Calculated properties

α-cristobalite SiO2(101) with a single-silanol density of 4.9 nm⁻², band of the O-H stretch of weakly hydrogen-bonded OH bonded to Si (the 2nd highest in wavenumber of 3 such; one mode per cell) at the reacting site after the step Zr-O-H* + HfCl4 → Zr-O-HfCl3* + HCl (earlier: ZrCl4 binds at O-H and loses Cl as HCl, then H2O replaces the grafted group's Cl with OH, releasing HCl (three times)), 1.6 nm² surface cell by rev-vdW-DF2 (remark: the product may have lower forms) → mean length of the stretching bonds 0.979 Å